formula, symmetry, theory, calculated smallest valence-to-conduction band separation at the same k-point [eV], calculated E_g (with SOC) [eV]
orthorhombic yttrium chromium tantalum oxide (Y₂CrTaO₇), Imma, r2SCAN+U, 2.29, 1.82